a hydrogen-like model (on r2SCAN+rVV10's band mass) gives Zn on Ga's site in AgGaTe2 in I-42d (remark: a hydrogen-like estimate) a defect's deepest level, from the nearer band edge of 0.03 eV and a defect's acceptor level, above the valence-band top of 0.03 eV.

HSE06 gives ZrFeSbO6 in P312, no. 149 a volume of 11 Å³/atom.

r2SCAN predicts that CrCu3Te4 in P-43m, no. 215 has a net moment of 0.0 μB/atom.

the study of a defect (r2SCAN+rVV10, against HSE06's band edges) gives the carbon interstitial in Bi3O2Se3 in I4/mmm, no. 139 a defect's formation energy in mid-gap, under the growth that favours it of 2.92 eV and an interstitial's formation energy in mid-gap, from its element of 1.53 eV.

HSE06 gives SnAlCuSe4 in I-4, no. 82 a volume of 25 Å³/atom.

DD-r2SCANH with spin-orbit coupling predicts that GaZn2CuTe4 in I-42m, no. 121 has an excess of the least direct gap over the band gap by DD-r2SCANH of 0.02 eV.

r2SCAN gives RhZrP (013) in Pnma, no. 62 a work function of 3.9 eV.

r2SCAN+rVV10 gives Mg2BaLi4 in Cmmm, no. 65 (face: (0 1 0)) a surface energy of the lowest termination of (010) of 0.34 J/m² and a work function of the lowest termination of (010) of 2.30 eV.

r2SCAN+rVV10 predicts that SnNa3F7 in Imma, no. 74 has an energy of formation of -2.9 eV/atom.

r2SCAN gives In2Y5O2 in Imma, no. 74 a volume of 24 Å³/atom.

r2SCAN gives Ti4LiN4 (001) in I4/m, no. 87 (slab: large) an adsorption energy of F by r2SCAN of -2.409 eV.

r2SCAN gives Zr3AsTe3 in P21/m a net moment of 0.0 μB/atom.

HSE06 predicts that silver gallate (AgGaO2) in Pna2_1, no. 33 has a computed band gap of 1.9 eV. Measurements on it find a band gap of 2.18 eV (β, cristobalite structure).

r2SCAN predicts that Au2Pd8Te (112) in C2/m, no. 12 has a surface energy of 1.2 J/m2.

HSE06 predicts that Zr7IrO16 in P1 has a computed band gap of 2.0 eV.

r2SCAN gives beta-W-type InNb3 (210) a work function of 4.1 eV.